Relaxed structures from a DFT study of an N dangling bond (backed by three Ga) near the interface of HfO2 on GaN(0001)

They can include metastable forms and reference structures, such as a clean host or a free molecule. Learned potentials proposed many of the starting structures, and made any amorphous part.

A reaction's end (Ga75H4Hf36N75O73), relaxed in r2SCAN:
263
Lattice="11.4785 0 0 -0.4415 11.47 0 0.3635 -0.1144 23.3649" pbc="T T T"
N 8.929 2.57 0.028
N 5.797 3.337 0.036
N 6.718 0.404 0.061
N 2.566 3.963 0.113
N 10.985 4.708 0.118
N 4.904 6.352 0.089
N 1.829 7.009 0.127
N 10.247 7.862 0.093
N 0.988 10.225 0.115
N 0.564 1.567 0.15
N 7.001 8.616 0.205
N 4.171 9.338 0.172
N 8.016 5.617 0.26
N 9.324 10.906 0.328
N 3.647 0.922 0.373
Ga 4.385 4.53 0.701
Ga 0.555 8.418 0.711
Ga 8.812 9.063 0.731
Ga 8.47 0.816 0.784
Ga 5.312 1.565 0.826
Ga 10.731 2.882 0.786
Ga 7.545 3.765 0.774
Ga 1.267 5.243 0.804
Ga 9.839 6.093 0.815
Ga 5.839 10.07 0.837
Ga 2.803 10.62 0.762
Ga 2.295 2.117 0.851
Ga 6.637 6.839 0.94
Ga 3.559 7.594 0.867
Ga -0.34 11.367 0.983
N 8.469 0.743 2.747
N 7.578 3.798 2.741
N 4.448 4.55 2.699
N 0.507 8.369 2.707
N 8.88 9.116 2.726
N 5.393 1.525 2.796
N 2.254 2.245 2.816
N 10.669 2.985 2.76
N 1.356 5.302 2.757
N 9.778 6.082 2.768
N 6.665 6.836 2.842
N 3.581 7.596 2.795
N 5.823 9.955 2.79
N 2.72 10.617 2.782
N -0.377 11.397 2.879
Ga 6.706 0.259 3.421
Ga 3.607 0.955 3.35
Ga 0.504 1.735 3.449
Ga 8.9 2.516 3.401
Ga 5.798 3.307 3.382
Ga 2.696 4.031 3.385
Ga 11.082 4.779 3.402
Ga 8.021 5.568 3.422
Ga 4.886 6.308 3.416
Ga 1.798 7.088 3.393
Ga 10.222 7.874 3.383
Ga 7.127 8.649 3.409
Ga 4.054 9.394 3.406
Ga 0.978 10.117 3.43
Ga 9.309 10.896 3.411
N 3.599 0.973 5.335
N 5.805 3.296 5.344
N 6.702 0.221 5.369
N 0.491 1.746 5.395
N 8.898 2.512 5.368
N 2.705 4.05 5.353
N 11.088 4.8 5.369
N 8.011 5.577 5.375
N 4.908 6.337 5.366
N 1.812 7.097 5.36
N 10.213 7.868 5.355
N 7.13 8.631 5.368
N 4.049 9.383 5.366
N 0.945 10.141 5.387
N 9.322 10.91 5.367
Ga 8.459 0.723 6.012
Ga 5.364 1.495 5.954
Ga 2.277 2.249 5.965
Ga 10.657 3.026 6.03
Ga 7.572 3.788 5.991
Ga 4.473 4.555 5.984
Ga 1.376 5.314 6
Ga 9.778 6.088 6.009
Ga 6.676 6.854 6.003
Ga 3.58 7.61 5.999
Ga 0.491 8.365 6.019
Ga 8.89 9.134 6.023
Ga 5.807 9.905 6.001
Ga 2.721 10.664 5.982
Ga 11.09 11.423 5.997
N 5.38 1.482 7.903
N 2.275 2.257 7.92
N 7.582 3.787 7.947
N 4.485 4.56 7.932
N 2.713 10.665 7.939
N 11.53 -0.027 7.955
N 8.463 0.712 7.969
N 10.665 3.036 8.008
N 1.375 5.321 7.974
N 9.771 6.091 7.977
N 6.672 6.862 7.969
N 3.574 7.613 7.964
N 0.48 8.369 7.982
N 8.889 9.144 7.985
N 5.8 9.9 7.953
Ga 3.615 0.989 8.53
Ga 5.802 3.261 8.529
Ga 2.724 4.035 8.541
Ga 6.686 0.207 8.584
Ga 0.529 1.74 8.593
Ga 8.887 2.493 8.585
Ga 11.089 4.836 8.639
Ga 7.997 5.582 8.586
Ga 4.901 6.343 8.594
Ga 1.814 7.108 8.609
Ga 7.121 8.651 8.637
Ga 4.038 9.399 8.592
Ga 0.938 10.172 8.562
Ga 9.348 10.918 8.644
Ga 10.19 7.869 8.652
N 6.694 0.195 10.535
N 3.637 1 10.459
N 5.809 3.247 10.459
N 2.758 4.03 10.483
N 7.972 5.578 10.54
N 0.929 10.191 10.503
N 0.558 1.758 10.575
N 8.885 2.474 10.56
N 4.874 6.349 10.565
N 1.79 7.111 10.598
N 10.177 7.871 10.617
N 7.11 8.672 10.594
N 4.024 9.41 10.552
N 9.37 10.927 10.615
N 11.096 4.851 10.658
Ga 2.365 2.26 11.124
Ga 10.664 3.022 11.077
Ga 7.541 3.774 11.059
Ga 4.522 4.521 11.119
Ga 1.462 5.271 11.138
Ga 6.662 6.888 11.145
Ga 0.459 8.444 11.125
Ga 2.701 10.712 11.085
Ga 8.434 0.663 11.18
Ga 5.389 1.485 11.159
Ga 3.56 7.65 11.192
Ga 11.572 -0.028 11.258
Ga 9.692 6.111 11.311
Ga 5.764 9.935 11.271
Ga 8.87 9.152 11.356
O 10.583 2.805 12.934
O 7.51 3.671 12.932
O 4.812 4.23 12.948
O 2.062 5.267 12.95
H 8.846 9.24 12.907
O 2.5 11.028 12.871
O 5.363 1.284 12.965
O 2.504 2.387 13.021
O 6.411 6.902 12.991
O 0.618 8.636 13.004
O 0.327 0.086 13.133
O 8.295 0.613 13.111
O 9.232 6.219 13.091
O 3.385 7.87 13.081
O 5.627 9.928 13.135
Hf 8.81 2.47 13.923
Hf 1.528 7.051 13.886
Hf 0.691 1.941 13.979
Hf 6.451 5.108 14.091
Hf 3.913 0.845 14.166
Hf 5.141 8.05 14.174
Hf 3.354 4.358 14.337
Hf 1.228 10.205 14.342
O 4.708 6.039 14.62
Hf 6.874 11.095 14.648
O 11.434 5.993 14.688
Hf 9.427 6.178 15.027
O 6.819 9.013 14.979
O 8.948 4.104 15.08
O 1.864 0.82 15.158
O 1.488 3.425 15.194
O 3.078 10.47 15.179
O 10.459 1.841 15.373
O 2.415 5.925 15.428
O 7.755 1.708 15.548
O 3.972 2.556 15.451
O 1.469 8.281 15.481
O 5.559 0.42 15.557
O 7.432 6.33 15.586
O 6.043 4.096 15.784
O 11.324 10.157 15.809
O 8.551 10.729 15.865
O 4.308 8.409 16.106
O 9.688 7.939 16.243
Hf 0.696 4.961 16.335
Hf 10.719 0.184 16.676
Hf 6.011 2.248 16.721
Hf 7.84 8.861 16.651
Hf 9.376 3.137 16.934
O 10.001 5.24 16.88
Hf 4.19 10.425 16.863
Hf 2.483 2.241 17.011
Hf 2.994 7.169 16.969
O 6.247 10.219 17.119
Hf -0.013 8.606 17.2
O 4.65 5.874 17.294
O 2.418 4.376 17.375
Hf 6.674 5.481 17.429
O 11.438 3.533 17.547
O 0.687 6.606 17.54
O 0.855 1.158 17.554
O 7.537 3.46 17.615
O 3.544 0.55 17.692
O 6.889 7.541 17.912
O 2.042 8.934 17.856
O 9.813 1.425 18.07
O 4.454 2.892 18.086
O 10.626 10.218 18.212
O 6.059 0.92 18.423
O 8.187 9.628 18.669
Hf 3.793 4.793 18.808
O 8.424 5.843 18.82
O 4.445 9.798 18.833
Hf 10.403 5.681 18.865
O 3.089 6.776 19.033
O 10.383 7.704 19.128
Hf 6.373 10.589 19.147
Hf 11.565 2.26 19.184
O 2.237 2.619 19.246
O 5.852 4.904 19.253
Hf 4.2 1.316 19.573
O 10.1 3.745 19.587
Hf 7.926 7.643 19.702
Hf 2.856 8.93 19.7
Hf 9.643 10.548 19.966
O 11.415 0.605 20.346
O 8.299 0.236 20.442
O 2.393 10.714 20.397
O 6.435 8.973 20.468
O 1.493 5.079 20.574
O 5.613 2.515 20.664
O 5.606 0.061 20.832
O 1.337 7.877 20.828
O 3.952 4.705 20.982
O 9.033 8.809 21.011
O 10.137 5.916 21.06
O 4.005 7.905 21.114
Hf 6.139 4.473 21.156
O 6.928 6.486 21.16
O 11.184 9.905 21.232
O 2.933 1.532 21.299
O 0.231 2.911 21.254
O 7.957 3.479 21.254
Hf 10.831 7.892 21.314
Hf 2.631 6.454 21.425
Hf 2.178 3.359 21.49
H 4.742 11.028 21.545
Hf 7.161 1.497 21.568
Hf 10.02 3.948 21.644
Hf 1.496 -0.038 21.667
Hf 5.795 8.014 22.07
H 8.273 5.739 22.634
H 9.797 10.793 22.682

A reaction's end (Ga75H4Hf36N75O73), relaxed in r2SCAN:
263
Lattice="11.4785 0 0 -0.4415 11.47 0 0.3635 -0.1144 23.3649" pbc="T T T"
N 6.719 0.417 0.076
N 8.95 2.6 0.072
N 5.779 3.372 0.074
N 2.567 3.972 0.106
N 10.98 4.723 0.139
N 4.895 6.375 0.107
N 1.835 7.023 0.126
N 10.251 7.871 0.091
N 0.998 10.249 0.104
N 0.57 1.585 0.174
N 7 8.633 0.199
N 4.166 9.342 0.206
N 8.012 5.634 0.264
N 9.33 10.924 0.32
N 3.671 0.973 0.364
Ga 4.372 4.564 0.715
Ga 0.557 8.426 0.696
Ga 8.816 9.075 0.717
Ga 8.484 0.843 0.777
Ga 10.734 2.909 0.809
Ga 7.548 3.785 0.775
Ga 1.262 5.261 0.792
Ga 9.837 6.106 0.82
Ga 5.84 10.075 0.837
Ga 2.8 10.59 0.761
Ga 5.395 1.622 0.869
Ga 2.246 2.197 0.889
Ga 6.631 6.857 0.937
Ga 3.556 7.601 0.877
Ga -0.337 11.383 0.981
N 8.469 0.76 2.746
N 7.576 3.813 2.749
N 4.444 4.571 2.715
N 0.514 8.389 2.701
N 8.883 9.133 2.719
N 5.381 1.537 2.801
N 2.269 2.254 2.826
N 10.678 3 2.782
N 1.358 5.315 2.756
N 9.778 6.099 2.775
N 6.665 6.853 2.842
N 3.578 7.617 2.808
N 5.827 9.972 2.793
N 2.73 10.663 2.755
N -0.374 11.411 2.878
Ga 6.714 0.269 3.425
Ga 3.61 0.975 3.403
Ga 8.903 2.532 3.405
Ga 5.797 3.333 3.391
Ga 2.696 4.056 3.399
Ga 11.085 4.799 3.407
Ga 8.021 5.586 3.425
Ga 4.888 6.331 3.423
Ga 1.797 7.102 3.395
Ga 10.225 7.892 3.378
Ga 7.132 8.662 3.407
Ga 4.058 9.414 3.4
Ga 0.982 10.136 3.422
Ga 9.309 10.909 3.407
Ga 0.504 1.745 3.459
N 5.806 3.308 5.347
N 6.704 0.236 5.369
N 3.603 0.986 5.356
N 0.498 1.758 5.4
N 8.9 2.524 5.371
N 2.705 4.061 5.36
N 11.091 4.814 5.373
N 8.013 5.59 5.378
N 4.91 6.351 5.371
N 1.813 7.109 5.361
N 10.216 7.883 5.352
N 7.132 8.645 5.366
N 4.047 9.401 5.36
N 0.953 10.155 5.378
N 9.325 10.923 5.364
Ga 8.464 0.735 6.013
Ga 5.373 1.509 5.968
Ga 2.276 2.265 5.981
Ga 10.66 3.039 6.032
Ga 7.575 3.802 5.994
Ga 4.475 4.57 5.989
Ga 1.377 5.329 6.007
Ga 9.78 6.103 6.009
Ga 6.678 6.868 6.006
Ga 3.581 7.625 5.998
Ga 0.494 8.378 6.017
Ga 8.892 9.147 6.021
Ga 5.809 9.917 5.999
Ga 2.723 10.671 5.995
Ga 11.094 11.433 5.996
N 5.383 1.492 7.909
N 2.278 2.267 7.927
N 7.584 3.796 7.947
N 4.487 4.569 7.933
N 2.716 10.674 7.944
N 11.534 -0.019 7.952
N 8.466 0.721 7.968
N 10.669 3.044 8.007
N 1.379 5.33 7.977
N 9.775 6.1 7.975
N 6.674 6.873 7.969
N 3.577 7.623 7.962
N 0.484 8.379 7.978
N 8.891 9.153 7.982
N 5.802 9.909 7.951
Ga 3.618 0.998 8.537
Ga 5.805 3.272 8.533
Ga 2.727 4.045 8.548
Ga 6.689 0.214 8.586
Ga 0.531 1.748 8.597
Ga 8.891 2.501 8.585
Ga 11.092 4.844 8.641
Ga 8 5.592 8.585
Ga 4.903 6.353 8.596
Ga 1.817 7.118 8.61
Ga 10.193 7.879 8.649
Ga 7.124 8.66 8.637
Ga 4.043 9.407 8.595
Ga 0.939 10.18 8.566
Ga 9.352 10.925 8.643
N 6.696 0.2 10.534
N 3.64 1.006 10.462
N 5.811 3.253 10.459
N 2.762 4.034 10.486
N 7.975 5.585 10.536
N 0.932 10.195 10.502
N 0.562 1.762 10.574
N 8.89 2.48 10.557
N 4.876 6.354 10.564
N 1.794 7.115 10.596
N 10.181 7.877 10.611
N 7.113 8.677 10.592
N 4.027 9.414 10.552
N 9.374 10.931 10.61
N 11.1 4.855 10.655
Ga 2.368 2.265 11.131
Ga 10.67 3.026 11.078
Ga 7.545 3.78 11.054
Ga 4.525 4.526 11.124
Ga 1.466 5.276 11.141
Ga 6.665 6.893 11.147
Ga 0.463 8.447 11.126
Ga 2.704 10.716 11.084
Ga 8.438 0.666 11.174
Ga 5.393 1.491 11.162
Ga 3.563 7.655 11.194
Ga 11.575 -0.024 11.26
Ga 9.696 6.117 11.304
Ga 5.767 9.94 11.274
Ga 8.874 9.157 11.354
O 10.592 2.801 12.931
O 7.508 3.67 12.922
O 4.811 4.224 12.948
H 8.851 9.245 12.905
O 2.498 11.029 12.866
O 5.364 1.283 12.965
O 2.505 2.389 13.025
O 2.067 5.264 12.95
O 6.408 6.898 12.989
O 0.62 8.629 13
O 0.326 0.082 13.132
O 8.302 0.607 13.099
O 9.237 6.23 13.078
O 3.386 7.869 13.08
O 5.63 9.928 13.133
Hf 8.81 2.468 13.907
Hf 1.533 7.046 13.89
Hf 0.695 1.934 13.988
Hf 6.454 5.102 14.09
Hf 3.916 0.829 14.167
Hf 5.136 8.039 14.184
Hf 3.356 4.347 14.343
Hf 1.227 10.198 14.34
O 4.708 6.033 14.617
Hf 6.878 11.084 14.635
O 11.437 5.982 14.68
Hf 9.429 6.187 15.016
O 6.816 9.005 14.974
O 8.943 4.106 15.059
O 1.875 0.809 15.158
O 1.485 3.414 15.202
O 3.082 10.449 15.168
O 10.459 1.843 15.369
O 2.418 5.917 15.427
O 5.563 0.393 15.546
O 7.748 1.704 15.521
O 3.979 2.538 15.456
O 1.454 8.279 15.479
O 7.433 6.328 15.579
O 6.035 4.097 15.778
O 11.327 10.163 15.803
O 8.547 10.725 15.869
O 4.296 8.38 16.115
O 9.695 7.942 16.23
Hf 0.697 4.951 16.328
Hf 10.711 0.181 16.675
Hf 6.007 2.226 16.701
Hf 7.833 8.841 16.654
Hf 9.367 3.14 16.91
O 9.986 5.26 16.857
Hf 4.192 10.392 16.855
Hf 2.519 2.216 17.042
Hf 2.984 7.131 17.001
O 6.239 10.175 17.126
Hf -0.003 8.593 17.184
O 4.655 5.859 17.306
O 2.427 4.353 17.367
Hf 6.681 5.463 17.422
O 0.721 6.597 17.516
O 0.845 1.201 17.552
O 7.538 3.451 17.592
O 11.389 3.6 17.609
O 3.551 0.518 17.705
O 6.895 7.509 17.909
O 2.061 8.91 17.859
O 9.799 1.434 18.044
O 4.429 2.835 18.1
O 10.643 10.208 18.198
O 6.118 0.925 18.349
O 8.205 9.582 18.661
Hf 3.828 4.736 18.8
O 8.423 5.804 18.811
O 4.432 9.836 18.845
Hf 10.399 5.628 18.859
O 3.075 6.729 19.066
O 10.426 7.66 19.117
Hf 11.53 2.262 19.194
Hf 6.385 10.575 19.157
O 2.14 2.71 19.32
O 5.869 4.856 19.252
Hf 4.32 1.156 19.621
O 10.066 3.722 19.63
Hf 7.922 7.594 19.71
Hf 2.856 8.937 19.712
Hf 9.647 10.487 19.952
O 11.4 0.574 20.323
O 8.359 0.175 20.429
O 6.445 8.927 20.436
O 2.349 10.73 20.351
O 5.707 0.063 20.738
O 5.539 2.514 20.692
O 1.361 5.122 20.709
O 1.348 7.902 20.834
O 3.9 4.709 20.956
O 9.04 8.755 21.003
O 10.063 5.904 21.067
O 4.001 7.926 21.121
Hf 6.152 4.417 21.163
O 6.899 6.465 21.172
O 11.171 9.87 21.24
O 2.956 1.492 21.337
O 11.674 2.865 21.287
O 7.928 3.423 21.265
Hf 10.84 7.839 21.297
Hf 2.14 3.35 21.431
Hf 2.632 6.444 21.412
Hf 7.086 1.341 21.494
Hf 1.444 -0.05 21.619
Hf 9.985 3.929 21.666
Hf 5.784 8.027 22.053
H 8.273 5.758 22.637
H 3.989 0.961 22.71
H 9.797 10.812 22.674

A reaction's end (Ga75H4Hf36N75O73), relaxed in r2SCAN:
263
Lattice="11.4785 0 0 -0.4415 11.47 0 0.3635 -0.1144 23.3649" pbc="T T T"
N 6.748 0.435 0.088
N 0.603 1.657 0.12
N 8.917 2.629 0.064
N 5.757 3.431 0.083
N 4.9 6.413 0.092
N 10.278 7.893 0.084
N 1.015 10.287 0.103
N 2.569 4.024 0.158
N 10.969 4.744 0.181
N 1.864 7.077 0.188
N 7.031 8.659 0.193
N 4.19 9.375 0.184
N 3.656 1.024 0.25
N 8.02 5.655 0.252
N 9.352 10.965 0.312
Ga 0.578 8.478 0.709
Ga 8.85 9.107 0.706
Ga 2.839 10.703 0.7
Ga 8.499 0.871 0.801
Ga 5.318 1.631 0.82
Ga 10.724 2.938 0.801
Ga 7.522 3.808 0.791
Ga 4.357 4.603 0.751
Ga 1.257 5.303 0.826
Ga 9.844 6.137 0.831
Ga 5.859 10.101 0.844
Ga 2.319 2.192 0.872
Ga 6.646 6.885 0.935
Ga 3.575 7.657 0.907
Ga -0.304 11.439 0.952
N 4.45 4.604 2.736
N 0.521 8.419 2.71
N 8.898 9.159 2.711
N 2.745 10.68 2.744
N 8.482 0.783 2.755
N 5.398 1.563 2.783
N 2.272 2.283 2.83
N 10.679 3.019 2.778
N 7.581 3.839 2.754
N 1.359 5.347 2.783
N 9.78 6.128 2.783
N 6.674 6.878 2.838
N 3.596 7.645 2.826
N 5.84 9.993 2.791
N -0.359 11.448 2.853
Ga 6.717 0.297 3.416
Ga 3.621 0.996 3.369
Ga 8.909 2.557 3.409
Ga 5.8 3.348 3.387
Ga 2.697 4.077 3.401
Ga 11.085 4.819 3.407
Ga 8.026 5.61 3.429
Ga 4.901 6.358 3.437
Ga 1.807 7.133 3.4
Ga 10.236 7.919 3.381
Ga 7.147 8.688 3.403
Ga 4.065 9.447 3.402
Ga 1.001 10.17 3.405
Ga 9.33 10.934 3.398
Ga 0.517 1.774 3.453
N 3.613 1.002 5.342
N 5.813 3.322 5.347
N 6.713 0.249 5.364
N 0.504 1.774 5.397
N 8.907 2.54 5.373
N 2.713 4.078 5.366
N 11.096 4.828 5.375
N 8.018 5.606 5.381
N 4.922 6.368 5.381
N 1.823 7.127 5.367
N 10.224 7.898 5.354
N 7.143 8.659 5.362
N 4.059 9.417 5.363
N 0.961 10.174 5.37
N 9.337 10.938 5.356
Ga 11.545 -0.021 5.988
Ga 8.472 0.748 6.004
Ga 5.379 1.521 5.958
Ga 2.287 2.276 5.969
Ga 10.667 3.052 6.03
Ga 7.58 3.816 5.993
Ga 4.483 4.583 5.988
Ga 1.383 5.343 6.002
Ga 9.787 6.117 6.008
Ga 6.688 6.884 6.01
Ga 3.591 7.641 5.999
Ga 0.503 8.396 6.01
Ga 8.901 9.162 6.017
Ga 5.82 9.931 5.995
Ga 2.732 10.69 5.982
N 11.541 -0.014 7.946
N 5.393 1.496 7.903
N 2.286 2.27 7.921
N 7.591 3.801 7.948
N 4.496 4.575 7.934
N 5.813 9.911 7.949
N 2.725 10.677 7.936
N 8.474 0.726 7.962
N 10.676 3.049 8.007
N 1.385 5.334 7.975
N 9.78 6.105 7.975
N 6.682 6.877 7.973
N 3.587 7.626 7.964
N 0.491 8.383 7.973
N 8.896 9.158 7.979
Ga 3.627 1.001 8.525
Ga 5.811 3.274 8.53
Ga 2.735 4.048 8.539
Ga 0.947 10.184 8.55
Ga 6.699 0.216 8.577
Ga 0.539 1.752 8.587
Ga 8.896 2.505 8.579
Ga 11.099 4.85 8.635
Ga 8.006 5.596 8.585
Ga 4.913 6.355 8.599
Ga 1.825 7.121 8.601
Ga 10.199 7.884 8.641
Ga 7.132 8.661 8.64
Ga 4.051 9.41 8.588
Ga 9.358 10.929 8.633
N 6.707 0.19 10.526
N 3.652 0.999 10.452
N 5.816 3.247 10.459
N 2.77 4.028 10.478
N 7.98 5.578 10.537
N 4.035 9.406 10.549
N 0.939 10.188 10.486
N 0.568 1.756 10.569
N 8.895 2.475 10.555
N 4.884 6.347 10.571
N 1.802 7.108 10.59
N 10.185 7.875 10.604
N 7.12 8.664 10.599
N 9.379 10.925 10.601
N 11.105 4.852 10.653
Ga 2.378 2.257 11.115
Ga 10.675 3.023 11.066
Ga 7.549 3.776 11.052
Ga 4.53 4.519 11.127
Ga 1.473 5.267 11.128
Ga 0.47 8.44 11.105
Ga 2.709 10.708 11.063
Ga 11.582 -0.035 11.238
Ga 8.446 0.66 11.164
Ga 5.404 1.482 11.15
Ga 6.672 6.88 11.163
Ga 3.568 7.647 11.191
Ga 9.701 6.114 11.299
Ga 5.775 9.93 11.269
Ga 8.881 9.152 11.35
O 2.493 11.007 12.846
O 10.595 2.789 12.924
O 7.504 3.648 12.921
O 2.072 5.243 12.939
H 8.855 9.249 12.903
O 5.398 1.238 12.954
O 2.512 2.352 13.007
O 4.809 4.199 12.954
O 6.405 6.851 13.011
O 0.624 8.612 12.977
O 0.328 0.046 13.116
O 8.316 0.591 13.095
O 9.23 6.237 13.07
O 3.39 7.839 13.084
O 5.651 9.897 13.132
Hf 0.697 1.894 13.943
Hf 8.816 2.452 13.896
Hf 1.518 7.019 13.875
Hf 3.952 0.762 14.141
Hf 6.448 5.054 14.126
Hf 5.132 7.99 14.192
Hf 3.346 4.321 14.34
Hf 1.224 10.161 14.319
O 4.704 5.99 14.643
Hf 6.889 11.046 14.612
O 11.416 5.952 14.656
O 8.916 4.092 15.046
Hf 9.404 6.191 15.009
O 6.799 8.985 15
O 1.466 3.381 15.143
O 3.101 10.376 15.123
O 1.901 0.794 15.154
O 10.46 1.815 15.354
O 4.022 2.472 15.41
O 2.399 5.901 15.4
O 7.729 1.696 15.523
O 1.402 8.27 15.45
O 5.582 0.311 15.556
O 7.411 6.293 15.616
O 6 4.06 15.821
O -0.143 10.181 15.792
O 8.538 10.713 15.897
O 4.297 8.284 16.137
O 9.699 7.943 16.225
Hf 0.676 4.909 16.288
Hf 10.712 0.182 16.691
Hf 6.025 2.169 16.709
Hf 7.819 8.811 16.684
O 9.953 5.28 16.83
Hf 4.184 10.274 16.834
Hf 2.537 2.132 16.901
Hf 9.338 3.121 16.899
Hf 2.987 7.007 17.042
Hf 0.018 8.572 17.144
O 2.46 4.245 17.227
O 6.223 10.112 17.188
O 4.612 5.771 17.387
Hf 6.623 5.428 17.476
O 0.755 6.557 17.467
O 3.516 0.384 17.626
O 0.876 1.259 17.607
O 7.519 3.426 17.603
O 11.31 3.609 17.581
O 2.159 8.857 17.83
O 6.873 7.49 17.946
O 9.787 1.43 18.032
O 4.232 2.644 18.198
O 10.706 10.201 18.184
O 6.155 0.952 18.388
O 8.259 9.562 18.663
Hf 10.345 5.622 18.815
O 8.378 5.794 18.8
Hf 3.695 4.565 18.873
O 4.41 10.017 18.921
O 2.991 6.609 19.112
O 10.5 7.64 19.086
Hf 11.527 2.355 19.229
Hf 6.458 10.58 19.176
O 5.788 4.668 19.293
O 1.849 3.356 19.477
Hf 4.272 0.819 19.565
O 10.009 3.757 19.628
Hf 7.953 7.59 19.742
Hf 2.874 8.874 19.717
Hf 9.736 10.488 19.946
O 11.48 0.59 20.287
O 6.49 8.928 20.435
O 2.442 10.702 20.381
O 8.439 0.164 20.456
O 5.817 0.033 20.768
O 5.34 2.419 20.927
O 1.425 7.956 20.874
O 2.787 1.588 20.989
O 3.846 4.711 21.017
O 9.944 5.959 21.034
O 9.11 8.75 20.99
O 4.066 7.925 21.065
O 7.824 3.398 21.233
Hf 6.097 4.505 21.232
O 1.202 5.276 21.178
O 6.871 6.451 21.159
O 11.237 9.871 21.216
O 11.486 2.858 21.337
Hf 10.906 7.812 21.294
Hf 7.166 1.286 21.547
Hf 2.69 6.445 21.518
Hf 1.507 -0.022 21.613
Hf 1.934 3.399 21.575
H 4.724 2.225 21.664
Hf 9.876 3.977 21.672
Hf 5.787 8.08 22.081
H 8.283 5.809 22.633
H 9.797 10.869 22.663
